DFT results

SrMgLa2 in Fm-3m; PBEsol; elastic constant C44 28.56 GPa; Drude plasma energy (mean over directions) 3.014 eV; resistivity times mean free path, ρλ (mean over directions) 19.89 10⁻¹⁶ Ω m²; Poisson's ratio (Hill average) 0.300
Ag2AuCu in P4/mmm; EAM (force field); elastic constant C44 58.72 GPa; Poisson's ratio (Hill average) 0.369; longitudinal speed of sound in a polycrystal 3.827 km/s; transverse speed of sound in a polycrystal 1.742 km/s; elastic Debye temperature 232.9 K